Crystal; Symmetry; System; Method; Mean nearest-neighbour distance [angstrom]; Thickness t measured between outermost atomic centres [angstrom]; Lattice parameter along the a axis [angstrom]; b lattice parameter [angstrom]
SnGeBi4Te8; Cm; sheet, 1 layer; r²SCAN+D3(BJ); 3.016; 11.45; 4.333; 7.512